compound & system & theory & remark & result \\
\hline
bare Ru(0001) surface & reaction Ru(tmm)(CO)3 → C7H5O3Ru* + H* (by C-H scission; Ru(tmm)(CO)3 = tricarbonyl(trimethylenemethane)ruthenium) at a full inhibitor layer of 1,3-dimethylimidazol-2-ylidene (bound by IMe → C5H7N2* + ½ H2; 3.8 per nm²), less one molecule per cell,, A = 1.57 nm², P = 10 Pa & transition-state theory on optB88-vdW//r2SCAN+rVV10 & not checked against measurements; the top may be a constrained point on the way into the layer; with estimated vibrations & Arrhenius activation energy for reaction from the adsorbed state (250 °C) 0.87 eV; log10(k/s⁻¹) from the adsorbed state at 250 °C 4.1; lg(k_rev/s⁻¹), T = 250 °C 5.6; log10 of the reactive sticking coefficient at 250 °C -5.2 \\
amorphous SiO2 with 4.1 OH/nm² & tris(methylcyclopentadienyl)yttrium adsorbed, A = 1.45 nm², P = 10 Pa & transition-state theory on rev-vdW-DF2//r2SCAN+rVV10 & not checked against measurements; one patch of a glass that a learned potential made; the slab has a lower form & lg θeq for molecular adsorption at 250 °C, with no reactions considered -4.5 \\